When Al<sub>4</sub>P<sub>2</sub>S<sub>3</sub> [No. 187] is calculated with PET-MAD-S 1.6 (machine-learned potential), the Hill shear modulus is 30.82 GPa, the E<sub>Hill</sub> is 82.23 GPa, the elastic tensor component C<sub>11</sub> is 164.2 GPa, the elastic tensor component C<sub>12</sub> is 75.50 GPa, the elastic tensor component C<sub>13</sub> is 34.06 GPa and the elastic tensor component C<sub>33</sub> is 138.4 GPa. When the L12 Pd<sub>3</sub>Sn(111) surface (4.7 Å film) is calculated with PBE, the mean nearest-neighbour (NN) spacing is 2.797 Å, the film thickness (nucleus to nucleus) is 2.334 Å and the closest atom–atom distance is 2.790 Å. When a two-dimensional crystal of MgSn<sub>3</sub>O<sub>4</sub> [No. 8] (2 layers) is calculated with PBE+D3(BJ), the cleavage energy E<sub>cl</sub> is 0.87 J/m^2. We ran LDA on a sheet of MgPbO2 [P4mm] (1 layer) (remark: doubtful) and found that its ionization potential is 4.37 eV.